DFT results

Task: estimate the r2SCAN+rVV10 result for a single Pt adatom on Cu(100) under 1.5% of biaxial compression.
Answer: adatom–Cu bond length (shortest) at the lowest-barrier diffusion transition state 2.33 Å, z_TS − z_top(clean) for the lowest-barrier hop 1.80 Å, Bader charge at the saddle point for the most favorable hop -0.51 e and magnitude of the adatom's Hirshfeld magnetic moment (spin only) at the easiest hop's transition state 0.00 μ_B